With HSE, we obtain for Ge2O7ScY (space group C2) (-1.6% biaxial strain parallel to (001)) a lowest zone-center optical phonon frequency (negative if imaginary) of 85.72 cm^-1.

With GGA-PBEsol, we obtain for Al4RuTi (space group Cmmm) a lowest zone-center optical phonon frequency (negative if imaginary) of 63.38 cm^-1.